Computed values

We ran DFT (r2SCAN) on a neutral molybdenum-on-selenium antisite defect (MoSe) (site 3 of 3) in Mo₄SSe₃Te₄ [P3m1, #156] (48-atom supercell, referenced to the pure elements) (remark: doubtful: it includes the strain energy of another functional's geometry) and found that its ΔEf is 4.98 eV. We ran DFT (PBE) on a neutral oxygen monovacancy (VO) in tetragonal lithium indium oxide (referenced to the elemental phases, 32 atoms per supercell, biaxial ε∥ = +1.2% in (001)) (remark: doubtful: it includes the strain energy of another functional's geometry) and found that its ΔEf is 3.81 eV. We ran PBE+D3(BJ) on a neutral tungsten monovacancy (VW) (next to 3 S and 3 Te) in W₂S₃Te [P3m1, #156] (24-atom supercell, referenced to the pure elements) and found that its ΔEf is 3.31 eV. We ran DFT (PBE) on a neutral selenium-on-nickel antisite defect (SeNi) in ullmannite-type NiSbSe (24-atom supercell, referenced to the pure elements) (remark: doubtful: it includes the strain energy of another functional's geometry) and found that its ΔEf is 2.48 eV.